Calculated properties

SevenNet-l3i5 (machine-learned potential) predicts that Ba$_2$F$_2$ICl in P4mm (remark: doubtful: the cell and its end members may not have kept one structure) has a mixing energy relative to BaFI and BaFCl in the P4/nmm structure of 13.52 meV per atom.